Computed values

Compound	Case	Functional	Remark	Lower bound on log10(r_uptake on Cu(111) / r_uptake on SiO2) at 150 °C	Lower bound on log10(r_uptake on Cu(111) / r_uptake on SiO2) at 250 °C	Lower bound on log10(r_uptake on Cu(111) / r_uptake on SiO2) at 350 °C	Upper bound for the uptake rate on Cu(111) relative to that on SiO2, as log10, at 150 °C	Upper bound for the uptake rate on Cu(111) relative to that on SiO2, as log10, at 250 °C	Upper bound for the uptake rate on Cu(111) relative to that on SiO2, as log10, at 350 °C
bare Cu(111) vs. a-SiO2 (4.1 OH/nm²)	initial uptake of HfCl4 after the inhibitor hexafluoroacetylacetone (enol) (100 Pa; a full layer wherever it stays), precursor supplied at 10 Pa	transition-state theory on rev-vdW-DF2//r2SCAN+rVV10 (no better than guessing on published processes)	this method missed its lab check on sticking probabilities; first steps on ideal surfaces, not a film's selectivity; one patch of a glass that a learned potential made; the limits are for a further step that takes 1 s or no time; the slab has a lower form; this approach missed its lab check on selectivity; uptake on Cu(111) is rough	-8.7	-9.8	-10.1	0.1	0.4	0.9